Computed values

orthorhombic Ga<sub>2</sub>Sc<sub>5</sub>Sn [Fmmm], neutral point defect V<sub>Sn</sub>, 32-atom cell, chemical potentials of the pure elements
functional: HSE06
remark: doubtful: it includes the strain energy of another functional's geometry
formation energy: 3.79 eV